Calculated properties

Formula, Symmetry, Case, Theory, Static dielectric constant
IKO6Pt, P312, "+1.5% biaxial strain in (11-20), no Poisson relaxation", r2SCAN meta-GGA, 7